Calculated properties

## Ni3RhY4 in Pmm2
DFT-r2SCAN results
average Bader charge of Y: 1.53 e
average Bader charge of Ni: -1.43 e
average Bader charge of Rh: -1.83 e

## CuPd2Se2 in Ibam
DFT-r2SCAN results
average Bader charge of Cu: 0.35 e
average Bader charge of Pd: 0.12 e
average Bader charge of Se: -0.29 e

## AtBaBiSr in R3m
r2SCAN+rVV10 results
average Bader charge of Ba: 1.31 e
average Bader charge of Sr: 1.43 e
average Bader charge of Bi: -1.89 e
average Bader charge of At: -0.85 e

## Ti6Fe5Ga in Immm
DFT-r2SCAN results
average Bader charge of Ti: 1.20 e
average Bader charge of Fe: -1.21 e
average Bader charge of Ga: -1.15 e